compound; system; method; mean length of its Si-Si bonds to the surface (before the kick) [Å]; Si-F bond length within the group (before the kick) [Å]; total Bader charge of the group before recoil [e]
Si(100)(2×1) with H–Si–Si–H dimers after replacement of H by F to a coverage of 6.8 × 10¹⁴ atoms/cm²; recoil ejection of SiF from the surface, whole SiF group kicked along the outward surface normal, 3 Si–Si bonds to the surface, group's Si atom 1.51 Å below the topmost atom, 1.18 nm² cell, 0 K; r2SCAN; 2.37; 1.61; -0.03